Simulation summary

According to BEEF-vdW, P substituting for O (site 4 of 5) in LiHFeAsO5 [P-1] (1 in 20) (remark: not the ground state) has a net spin moment of the cell of 19 μB and a largest spin moment on one atom of 4.062 μB.
According to HSE12s, Nb5Bi [C2/m] has a density of states within about 0.4 eV of the Fermi level of 0.612 states/eV per atom.
According to DFT (r2SCAN), substitutional Ba on the Y site in YGaAl6N8 [P-42m] (1 in 4) has a net spin moment of the cell of 1 μB and a largest spin moment on one atom of 0.157 μB.
At the HISS level, the (11-20) surface of Sr6Pt2Au [P-31m] (7.4 Å film) shows a calculated band gap of 0.0 eV.
At the PBEsol+D3 level, a free-standing 2D crystal of ZnSnO3 (zinc tin trioxide) [R3m] (2 layers) (remark: doubtful) shows a work function of 5.5 eV.
According to BLYP, the (110) PdAg2F5 surface [C2/c] (9.6 Å film) has an electron affinity of 5.2 eV.
At the MACE-MPA-0 (machine-learned potential) level, the (010) NiSnSb surface [Pmn2_1] (10.9 Å film) shows a surface energy of 1.0 J/m².
At the DFT (r2SCAN) level, a neutral Ag vacancy in Zr4CoAg [P4/mmm] (24-atom cell) shows a mean outward shift of the defect site's first shell of neighbours of -0.020 Å and a largest shift of a host atom of 0.034 Å.
At the TM level, P substituting for S (site 2 of 4) in HfZr3S4Se4 [P1] (1 in 8) shows a calculated widest gap near the Fermi level of 0.256 eV and a calculated gap between filled and empty levels of 0.000 eV.
At the r2SCAN+SOC level, substitutional Ta on the vanadium site in VIr6Rh [P4/mmm] (1 in 4) (remark: doubtful: it includes the strain energy of another functional's geometry) shows a substitution energy of -0.5 eV.
At the r2SCAN+SOC level, substitutional Cd on the In site in Ti3Ir4In [P4/mmm] (1 in 4) shows a substitution energy of 0.5 eV.
At the DFT-PBEsol level, Ca2Zn3Ga4Si [P-4m2] shows a density of states within about 0.4 eV of the Fermi level of 0.252 states/eV per atom.